Calculated properties

amorphous In-Zn oxide (In:Zn = 1:1), O atom (bonded to 2 In and 2 Zn; 3.33 Å from the defect) at an O vacancy holding one H (charge +1; as H on metal; the missing O was bonded to 3 In and 1 Zn; nearest metals Zn at 2.0 Å, In at 2.2 Å, In at 2.2 Å, In at 2.7 Å and Zn at 3.3 Å)
functional: DFT-r2SCAN
remark: not checked against measurements; a learned potential made the glass; without the cell's charged background, about 0.2 eV higher per unit of positive charge; with the core hole its sign may differ
O 1s XPS binding energy shift (initial-state approximation) referenced to the mean of all O sites in the defect-free film: 0.15 eV
initial-state ΔBE(O 1s) vs. the same atom without the defect: 0.05 eV

the aqueous equilibrium [Cu(CN)(H2O)3] + CN⁻ ⇌ [Cu(CN)2(H2O)2]⁻ + H2O, ligand, in any protonation state: cyanide
functional: r2SCAN-D4/SMD//B3LYP-D4 with no outer waters
remark: the same calculation in ωB97M-V/SMD missed its lab check; the method's mean absolute error on like measurements is 8.8 log units
decadic logarithm of the complexation constant at 25 °C: 15.4